Simulation summary

Compound, Symmetry, System, Method, Theoretical minimum vertical band gap [eV]
ordered Cd₀.₅Zn₀.₅O, R3m, (0001) plane strained biaxially by +2%, PBEsol0, 1.939
K3Cl2Br, P-6m2, -, PBE+D3(BJ), 4.536
PbZnNCl, P3m1, +3% biaxial strain in the (0001) plane, GW (G0W0@PBE), 2.529
antifluorite Br₆K₂Pt, -, -, GGA-PBEsol, 0.723